First-principles data

| crystal | symmetry | system | functional | remark | result |
|---|---|---|---|---|---|
| ordered Hf0.5Zr0.5O2 | Pc | Al–H defect pair (Al_{Zr}–H_{i}), polar orthorhombic phase, Hf and Zr in alternate (001) planes, charge +1, spin 1/2, about C1 symmetry, nucleus: O with 2 Zr at 2.09 to 2.21 Å, 1 Hf at 2.19 Å and 1 O at 2.28 Å, 2.28 Å from the atom with the most spin | HSE | a lower, rearranged state exists | isotropic part of the ¹⁷O hyperfine tensor -55.3 MHz; anisotropic ¹⁷O hyperfine coupling constant b (A∥ = a + 2b) -55.0 MHz; ¹⁷O CQ -4.49 MHz; electric field gradient asymmetry parameter 0.17; atomic spin population (Voronoi partitioning) 0.335 electrons; spin-up minus spin-down s occupation in the atom's PAW sphere 0.009 electrons |
| alpha-alumina | R-3c | C–La defect pair (CAl–LaAl), charge 0, spin 1/2, about C1 symmetry, nucleus: O with 1 C at 1.34 Å and 2 Al at 1.90 to 2.05 Å, 1.34 Å from the atom with the most spin | DD-PBE0 on HSE06 geometries | - | isotropic part of the ¹⁷O hyperfine tensor -36.7 MHz; anisotropic ¹⁷O hyperfine coupling constant b (A∥ = a + 2b) -13.5 MHz; ¹⁷O CQ -8.15 MHz; atomic spin population (Voronoi partitioning) 0.068 electrons |
| monoclinic zirconia | P2_1/c | Ti–vacancy defect pair (TiZr–VO), charge -1, spin 1/2, on the O site with 3 Zr at a mean 2.09 Å, about C1 symmetry, nucleus: O with 2 Zr at 2.03 to 2.12 Å and 1 Ti at 2.04 Å, 2.04 Å from the atom with the most spin | r2SCAN on HSE06 geometries | in a test radical the isotropic part was over 25% off the all-electron value | isotropic part of the ¹⁷O hyperfine tensor 5.64 MHz; anisotropic ¹⁷O hyperfine coupling constant b (A∥ = a + 2b) -0.94 MHz |
| monoclinic hafnium oxide | - | C–Ta defect pair (CO–TaHf), charge 0, spin 1/2, on the O site with 4 Hf at a mean 2.20 Å, about C1 symmetry, nucleus: O with 3 Hf at 2.13 to 2.29 Å and 1 Ta at 2.26 Å, 2.62 Å from the atom with the most spin | DD-PBE0 on HSE06 geometries | this charge is never the stable one | isotropic part of the ¹⁷O hyperfine tensor -15.5 MHz; anisotropic ¹⁷O hyperfine coupling constant b (A∥ = a + 2b) -4.70 MHz; ¹⁷O CQ -1.55 MHz; atomic spin population (Voronoi partitioning) 0.029 electrons |
| periclase (magnesium oxide) | - | B–H defect pair (B_{Mg}–H_{i}), charge +1, spin 1/2, about Cs symmetry, nucleus: O with 5 Mg at 1.99 to 2.07 Å, 2.79 Å from the atom with the most spin, mean of 2 alike | DD-PBE0 on HSE06 geometries | this charge is never the stable one | isotropic part of the ¹⁷O hyperfine tensor -19.7 MHz; anisotropic ¹⁷O hyperfine coupling constant b (A∥ = a + 2b) -4.25 MHz; ¹⁷O CQ 1.22 MHz; atomic spin population (Voronoi partitioning) 0.025 electrons |
| α-quartz SiO2 | P3221 | Hf on Si's site next to P on Si's site, charge 0, spin 1/2, about C1 symmetry, nucleus: O with 1 P at 1.60 Å and 1 Si at 1.64 Å, 1.6 Å from the atom with the most spin | HSE | this charge is never the stable one | isotropic part of the ¹⁷O hyperfine tensor -43.2 MHz; anisotropic ¹⁷O hyperfine coupling constant b (A∥ = a + 2b) -5.63 MHz; ¹⁷O CQ -7.44 MHz; electric field gradient asymmetry parameter 0.13; atomic spin population (Voronoi partitioning) 0.036 electrons; spin-up minus spin-down s occupation in the atom's PAW sphere 0.005 electrons |
| hafnon (hafnium silicate) | - | Sn at the Hf position (SnHf), charge -1, spin 1/2, about D2d symmetry, nucleus: O with 1 Si at 1.61 Å, 1 Hf at 2.08 Å and 1 Sn at 2.39 Å, 2.39 Å from the atom with the most spin, mean of 4 alike | PBEsol on HSE06 geometries | this charge is never the stable one | isotropic part of the ¹⁷O hyperfine tensor -22.4 MHz; anisotropic ¹⁷O hyperfine coupling constant b (A∥ = a + 2b) -6.30 MHz; ¹⁷O CQ -2.88 MHz; atomic spin population (Voronoi partitioning) 0.045 electrons |
| argutite (germanium dioxide) | - | Pd at the Ge position (PdGe), charge -1, spin 1/2, about C2h symmetry, nucleus: O with 2 Ge at 1.80 Å and 1 Pd at 2.08 Å, 2.08 Å from the atom with the most spin, mean of 2 alike | HSE | - | isotropic part of the ¹⁷O hyperfine tensor -141 MHz; anisotropic ¹⁷O hyperfine coupling constant b (A∥ = a + 2b) -16.5 MHz; ¹⁷O CQ 7.61 MHz; electric field gradient asymmetry parameter 0.47; atomic spin population (Voronoi partitioning) 0.103 electrons; spin-up minus spin-down s occupation in the atom's PAW sphere 0.016 electrons |
| β-Ga2O3 | C2/m | C on O's site next to Zn on Ga's site, charge 0, spin 1/2, on the Ga site with 4 O at a mean 1.84 Å and the O site with 3 Ga at a mean 1.87 Å, about C1 symmetry, nucleus: O with 1 Zn at 1.95 Å and 3 Ga at 1.97 to 2.02 Å, 2.92 Å from the atom with the most spin | HSE | - | isotropic part of the ¹⁷O hyperfine tensor -13.9 MHz; anisotropic ¹⁷O hyperfine coupling constant b (A∥ = a + 2b) -5.65 MHz; ¹⁷O CQ -0.55 MHz; electric field gradient asymmetry parameter 0.36; atomic spin population (Voronoi partitioning) 0.032 electrons; spin-up minus spin-down s occupation in the atom's PAW sphere 0.002 electrons |
| rutile tin dioxide | P4_2/mnm | Mn at the Sn position (MnSn), charge 0, spin 3/2, about D2h symmetry, nucleus: O with 1 Mn at 1.94 Å and 2 Sn at 2.08 to 2.09 Å, 1.94 Å from the atom with the most spin, mean of 4 alike | HSE | - | isotropic part of the ¹⁷O hyperfine tensor 1.08 MHz; anisotropic ¹⁷O hyperfine coupling constant b (A∥ = a + 2b) 3.51 MHz; ¹⁷O CQ 7.17 MHz; electric field gradient asymmetry parameter 0.36; atomic spin population (Voronoi partitioning) -0.013 electrons; spin-up minus spin-down s occupation in the atom's PAW sphere -0.001 electrons |
| cubic Y2O3 | Ia-3 | Ge on Y's site next to Ge on Y's site, charge +1, spin 1/2, on the Y site with 6 O at a mean 2.28 Å and the Y site with 6 O at a mean 2.28 Å, about C1 symmetry, nucleus: O with 1 Ge at 1.82 Å and 2 Y at 2.26 to 2.32 Å, 1.82 Å from the atom with the most spin | PBEsol on HSE06 geometries | this charge is never the stable one | isotropic part of the ¹⁷O hyperfine tensor -43.8 MHz; anisotropic ¹⁷O hyperfine coupling constant b (A∥ = a + 2b) -14.3 MHz; ¹⁷O CQ -5.06 MHz; atomic spin population (Voronoi partitioning) 0.094 electrons |
| wurtzite zinc oxide | - | Li–S defect pair (LiZn–SO), charge 0, spin 1/2, about Cs symmetry, nucleus: O with 1 Li at 1.87 Å and 3 Zn at 1.94 to 1.95 Å, 3.19 Å from the atom with the most spin, mean of 2 alike | HSE | this charge is never the stable one | isotropic part of the ¹⁷O hyperfine tensor -9.68 MHz; anisotropic ¹⁷O hyperfine coupling constant b (A∥ = a + 2b) -8.44 MHz; ¹⁷O CQ 2.70 MHz; electric field gradient asymmetry parameter 0.28; atomic spin population (Voronoi partitioning) 0.049 electrons; spin-up minus spin-down s occupation in the atom's PAW sphere 0.002 electrons |
| ZrSiO4 | I41/amd | La on Zr's site next to N on O's site, charge 0, spin 1, about Cs symmetry, nucleus: O with 1 Si at 1.58 Å, 1 Zr at 2.15 Å and 1 La at 2.47 Å, 2.67 Å from the atom with the most spin | PBEsol on HSE06 geometries | the ground state is unsure | isotropic part of the ¹⁷O hyperfine tensor 0.11 MHz; anisotropic ¹⁷O hyperfine coupling constant b (A∥ = a + 2b) -2.15 MHz; ¹⁷O CQ -2.95 MHz; atomic spin population (Voronoi partitioning) 0.045 electrons |
| anatase (titanium dioxide) | - | Al–N defect pair (AlTi–NO), charge +1, spin 1/2, about Cs symmetry, nucleus: O with 1 N at 1.33 Å and 2 Ti at 2.02 to 2.16 Å, 1.33 Å from the atom with the most spin | PBEsol on HSE06 geometries | - | isotropic part of the ¹⁷O hyperfine tensor -13.2 MHz; anisotropic ¹⁷O hyperfine coupling constant b (A∥ = a + 2b) -51.0 MHz; ¹⁷O CQ -9.02 MHz; atomic spin population (Voronoi partitioning) 0.297 electrons |
| hexagonal La2O3 | P-3m1 | Ge on La's site next to a vacancy of O, charge 0, spin 1/2, on the O site with 4 La at a mean 2.39 Å, about Cs symmetry, nucleus: O with 1 Ge at 1.91 Å and 3 La at 2.49 to 2.64 Å, 1.91 Å from the atom with the most spin, mean of 2 alike | PBEsol on HSE06 geometries | this charge is never the stable one | isotropic part of the ¹⁷O hyperfine tensor -1.64 MHz; anisotropic ¹⁷O hyperfine coupling constant b (A∥ = a + 2b) -7.49 MHz; ¹⁷O CQ -3.42 MHz; atomic spin population (Voronoi partitioning) 0.049 electrons |